Simulation summary

HSE06 predicts that chalcopyrite-type zinc silicon diphosphide has a formation energy of -0.39 eV/atom. As measured, it has a formation enthalpy of -123.9 kJ/mol.